Calculated properties

a-InGaZnO$_{4}$, reaction In-O + HBr → In-Br + H-O of one molecule with one In-O bond, single typical site, bond length 2.2 Å, first shell of target In: 5 O, of leaving O: 2 Zn and 2 In, angles to the bond at O: 103°, 104°, 105° | r2SCAN on r2SCAN+rVV10 geometries (remark: the same calculation in r2SCAN+rVV10 missed its lab check on reaction energies; a learned potential made the glass; other bonds change too; the search is unsure in glasses with a metal; the molecule falls apart with no barrier) | net reaction energy E$_{rxn}$ (reference: molecule in vacuum and empty glass matrix, negative values favorable) 1.78 eV
the reaction RhO(MeCp)* → Rh(MeCp)* + O* on Rh(100) | r2SCAN+rVV10//rev-vdW-DF2 (remark: this method puts whole depositions too far uphill; a bond is so stretched that an adsorbate may be little more than its pieces; a ligand is bound by another atom than usual; an adsorbate's ring lies on the surface, and has nearly left its metal) | ΔE$_{r}$ (each adsorbed species calculated separately) -0.35 eV
scission of surface-bound CC(O)CC(O)O into surface-bound OC(O)CCO and a carbon adatom on Ir(100) | r2SCAN+rVV10//rev-vdW-DF2 (remark: not checked against measurements) | ΔE$_{r}$ (each adsorbed species calculated separately) -0.35 eV
slab of AlN(10$\bar{1}$0) with one OH adsorbed at each top-layer Al site and one H at each top-layer N site, etch step *Al + *NH2 + HCl(g) → *Al-Cl + NH3(g) (HCl turning NH2 into NH3; once the site has reacted with 1 HCl), in-plane cell area of 0.93 nm² | HSE06-D3(BJ)//r2SCAN+rVV10 (remark: not checked against measurements; other bonds change too; the surface is metastable, as it has a lower form) | energy of reaction for the most favourable site examined, with reactants and products at infinite separation -0.19 eV
reaction Co(CH3CH(CH3)NCHCNCH(CH3)CH3)(iPr-dad)* → Co(iPr-dad)* + CH3CH(CH3)NCHCNCH(CH3)CH3* on Co/Si-terminated CoSi2(110), iPr-dad: 1,4-diisopropyl-1,4-diazabutadiene | rev-vdW-DF2 (remark: this method puts whole depositions too far uphill) | ΔE$_{r}$ (each adsorbed species calculated separately) -2.17 eV
diamond (110) face with all other surface sites capped by H atoms, reaction Br* + H* → HBr(g) (recombinative desorption) at two bonded surface atoms (C-Br and C-H), surface supercell of 1.07 nm² | rev-vdW-DF2//r2SCAN+rVV10 (remark: not checked against measurements; the surface rearranged as it relaxed) | reaction energy with products at infinite separation 2.43 eV
Ge(110), with one H on each top Ge atom, etch step (*Ge)(*GeH)2GeBr + Br2(g) → (*Ge)(*GeH)GeBr2 + *GeHBr (Br2 breaking the Ge-Ge chain bond), 1.36 nm² cell | HSE06-D3(BJ)//r2SCAN+rVV10 (remark: not checked against measurements) | lowest reaction energy found among the sites, separated reactants to product -0.42 eV
reaction Mo(PhEt)2* + O* → Mo(PhEt)* + cyclo[C(CH2CH3)CHCH(O)CHCHCH]* on Mo(111), PhEt: ethylbenzene | rev-vdW-DF2 (remark: this method puts whole depositions too far uphill; an adsorbate's ring lies on the surface, and has nearly left its metal) | ΔE$_{r}$ (each adsorbed species calculated separately) -1.99 eV
adsorbate-free Si(111) 2×2 reconstruction with adatoms and rest atoms, etch step Br2(g) → 2 Br (each on 1 Si), with the surface's Si-Si and Si-Si and Si-Si parted, and Si-Si formed (Br2 breaking its Br-Br bond), cell area 1.54 nm² | rev-vdW-DF2//r2SCAN+rVV10 (remark: not checked against measurements) | reaction energy from the separated reactants to the product -3.09 eV
reaction Ti(N(CH3)2)2Cl* → Ti(N(CH3)2)2* + Cl* on Si/Ti-terminated Ti5Si3(0001) | rev-vdW-DF2 (remark: this method puts whole depositions too far uphill; the program warned about an electronic state) | ΔE$_{r}$ (each adsorbed species calculated separately) -0.44 eV
amorphous ZnSnO3, reaction Sn-O + H2 → Sn-H + H-O of one molecule with one Sn-O bond, at one 1.96 Å bond picked for a low transition state, with the attacked Sn bonded to 5 O, and the leaving O to 2 Zn and 1 Sn at angles of 104° and 124° to the bond | PBE0-D3(BJ) on r2SCAN+rVV10 geometries (remark: the same calculation in r2SCAN+rVV10 missed its lab check on reaction energies; a learned potential made the glass; the search is unsure in glasses with a metal; reducing the cations instead may be far more favourable; the attacked bond doesn't fully break; the energy may include a settling of the glass) | net reaction energy E$_{rxn}$ (reference: molecule in vacuum and empty glass matrix, negative values favorable) 0.36 eV
elementary step CHCNH$_{2}$* → CHCNH* + H* on the Al/Cu-terminated η2-CuAl(001) surface, with cell axes ordered b < c < a | rev-vdW-DF2 (remark: not checked against measurements) | ΔE$_{r}$ (each adsorbed species calculated separately) 0.11 eV
reaction MoCp2* → Mo(cyclo[CCHCHCHCH])(Cp)* + H* on Si-terminated hexagonal MoSi2(10-11) | rev-vdW-DF2 (remark: this method puts whole depositions too far uphill; the surface itself rearranges) | ΔE$_{r}$ (each adsorbed species calculated separately) -0.19 eV
reaction AlH(N(CH3)2)2* → AlH(N(CH3)2)* + N(CH3)2* on Al-terminated D023-ZrAl3(110) | RPBE//rev-vdW-DF2 (remark: this method puts whole depositions too far uphill) | ΔE$_{r}$ (each adsorbed species calculated separately) -0.10 eV
surface reaction CH$_{3}$CH$_{2}$I_ads → CH$_{3}$CHI_ads + H_ads on Ru(0001) with 5.9 × 10¹⁴ cm⁻² of preadsorbed CH$_{3}$, A = 1.02 nm² | r2SCAN+rVV10//rev-vdW-DF2 (remark: not checked against measurements; an adsorbed state may be short-lived) | ΔE$_{r}$ (each adsorbed species calculated separately) 0.10 eV
otherwise clean Si(001)-2×1, with its top layer of Ge, reaction Si2H5* → SiH2* + SiH3* (decomposition of an adsorbed fragment; the group's SiH3 moves to a surface Ge atom that is three or more bonds from its site, and its Si atom bonds to a surface Ge atom that is two bonds from its site) at the two atoms of one dimer (Ge-Si2H5 and Ge-H), 2.36 nm² cell | HSE06-D3(BJ)//r2SCAN+rVV10 (remark: not checked against measurements; a state with two lone dangling bonds may have a lower, spin-polarized form; the reference surface relaxed to a lower form) | ΔE$_{rxn}$ 0.30 eV
a-SiO$_{2}$ with 4.1 OH/nm², reaction O-H* + O-SbCl2* → (O)2SbCl* + HCl (later ligand exchange; following O-H* + SbCl3 → O-SbCl2* + HCl; the grafted Sb is bonded to one O of the surface), surface supercell of 1.45 nm² | ωB97M-V//r2SCAN+rVV10 with a CCSD(T) cluster correction (remark: not checked against measurements; one patch of a glass that a learned potential made) | reaction energy with products at infinite separation 0.71 eV | reaction energy ΔE before by-product desorption, products adsorbed 0.30 eV | energy cost of desorbing the gaseous product from the surface 0.40 eV
amorphous SiBCN with 8% H (modelled as Si28B24N54C8H10), reaction Si-N + HBr → Si-Br + H-N of one molecule with one Si-N bond, at one 1.77 Å bond picked for a low transition state and for a low product, with the attacked Si bonded to 3 N and 1 C, and the leaving N to 1 H, 1 B and 1 Si at angles of 108° and 146° to the bond | r2SCAN+rVV10 (remark: this method missed its lab check on reaction energies; the glass is a bond-switching model; other bonds change too; this glass's gap and easiest reactions may be those of defects; the molecule splits at another bond first) | net reaction energy E$_{rxn}$ (reference: molecule in vacuum and empty glass matrix, negative values favorable) -1.32 eV
a-GeSe$_{2}$, reaction Ge-Se + H2O → Ge-OH + H-Se of one molecule with one Ge-Se bond, at one 2.4 Å bond picked for a low product, with the attacked Ge bonded to 4 Se, and the leaving Se to 1 Se and 1 Ge at an angle of 108° to the bond | PBE0-D3(BJ) on r2SCAN+rVV10 geometries (remark: the same calculation in r2SCAN+rVV10 missed its lab check on reaction energies; a learned potential made the glass) | net reaction energy E$_{rxn}$ (reference: molecule in vacuum and empty glass matrix, negative values favorable) -0.20 eV
a-Zr$_{2}$Al$_{2}$O$_{7}$, reaction Zr-O + H2 → Zr-H + H-O of one molecule with one Zr-O bond, averaged over 3 representative bonds | rev-vdW-DF2 on r2SCAN+rVV10 geometries (remark: the same calculation in r2SCAN+rVV10 missed its lab check on reaction energies; a learned potential made the glass; the search is unsure in glasses with a metal; at some sites the attacked bond doesn't fully break) | net reaction energy E$_{rxn}$ (reference: molecule in vacuum and empty glass matrix, negative values favorable) 1.90 eV
SiClCH3* dissociation to SiCH3* + Cl* over Si-terminated HfSi(210) (lattice constants b < c < a) | rev-vdW-DF2 (remark: not checked against measurements) | ΔE$_{r}$ (each adsorbed species calculated separately) 0.12 eV
bare InAs(110), etch step (*As)2(*AsCl)InCl → the surface without it + InCl(g) (InCl leaving; once the site has reacted with 1 Cl2), 1.57 nm² cell | rev-vdW-DF2//r2SCAN+rVV10 (remark: not checked against measurements; other bonds change too) | ΔE$_{rxn}$ (to separated products) 1.78 eV | desorption energy of the gaseous reaction product 0.75 eV
hydroxylated bixbyite In2O3(111), with 3.4 bridging OH per nm², etch step HBr(g) → Br (held as an anion, near the surface but with no covalent bond to it) + H (on 1 O) (HBr splitting its H-Br bond, starting over In and O), 1.78 nm² cell | rev-vdW-DF2//r2SCAN+rVV10 (remark: not checked against measurements) | reaction energy from separated reactants to product -1.70 eV | energy of the same dissociation from the separated reactants to its lowest product found, which may be bonded otherwise than in the equation -1.86 eV
the reaction Ni(CH3NC(CH3)NCH2)(Me-amd)* → Ni(Me-amd)* + CH3NC(CH3)NCH2* on Ni/Si-terminated NiSi(010) (axes b < a < c), Me-amd: N,N'-dimethylacetamidinate | rev-vdW-DF2 (remark: this method puts whole depositions too far uphill; the surface itself rearranges) | ΔE$_{r}$ (each adsorbed species calculated separately) -1.27 eV
pristine Ta(110) surface, reaction OH* → O* + H* (ligand's decomposition on a metal; following H2O → OH* + H), surface supercell of 1.23 nm² | r2SCAN+rVV10 (remark: not checked against measurements) | ΔE$_{rxn}$ -1.66 eV
fluorinated ZnO(0001) (wurtzite) with a bridging-F coverage of 5.6 nm⁻², etch step *ZnF + *O + HF(g) + HF(g) → *ZnF-F + *O-H + HF(g), where F is shared with Zn and Zn (HF splitting its H-F bond over ZnF and O, with a second HF as the proton's relay), initial O–Zn bond lengths of 1.95, 2.01, 2.04 and 2.05 Å for one O at the site, 1.08 nm² cell | rev-vdW-DF2//r2SCAN+rVV10 (remark: not checked against measurements; the polar slab has an unscreened field) | E(separated products) − E(separated reactants) -0.68 eV
dissociation of acac* to CH$_{3}$C(O)CHC(CH$_{2}$)O* + H* on the Ni$_{2}$Al$_{3}$(10$\bar{1}$1) surface with Al termination, acac: acetylacetonate | RPBE//rev-vdW-DF2 (remark: not checked against measurements) | ΔE$_{r}$ (each adsorbed species calculated separately) -0.50 eV
RuAl(110) with 1.0 F per nm² on the terrace, etch step *RuF3 + *F → RuF4(g) (the Ru is an adatom, and takes F from the terrace), cell area 1.00 nm² | r2SCAN+rVV10 (remark: not checked against measurements; its electronic state is in doubt; r2SCAN+rVV10's magnetism here may be an artefact) | E$_{rxn}$ to the adsorbed product state 1.07 eV
fragmentation of adsorbed Ni(CH$_{2}$CHCH$_{2}$)$_{2}$ into Ni(CH$_{2}$CHCH$_{2}$) and CH$_{2}$CHCH$_{2}$ adspecies on Al-terminated NiAl(100) | RPBE//rev-vdW-DF2 (remark: this method puts whole depositions too far uphill) | ΔE$_{r}$ (each adsorbed species calculated separately) -1.30 eV
fluorinated α-Al$_{2}$O$_{3}$(0001), θ(F) = 15.3 nm⁻², ligand transfer F* + B(CH3)3 → CH3* + BF(CH3)2, which hands CH3 to a top Al atom (originally bonded to 3 O and 3 F), cell area 1.37 nm² | ωB97M-V//r2SCAN+rVV10 (remark: not checked against measurements; a surface atom is also pulled from its site; the product has a lower form) | E$_{rxn}$, isolated reactants to isolated products 2.56 eV | desorption energy of the gaseous reaction product 0.65 eV
step with initial state cyclo[C(O)CCHCH$_{2}$CHCCH$_{2}$CH$_{2}$]* and final state CCHCH$_{2}$CHCCH$_{2}$CH$_{2}$CO* on Pt (111) | rev-vdW-DF2 (remark: not checked against measurements) | ΔE$_{r}$ (each adsorbed species calculated separately) -0.65 eV
the reaction SiCl2F* → SiClF* + Cl* on Si-terminated Mo5Si3(110) | rev-vdW-DF2 (remark: not checked against measurements) | ΔE$_{r}$ (each adsorbed species calculated separately) -0.71 eV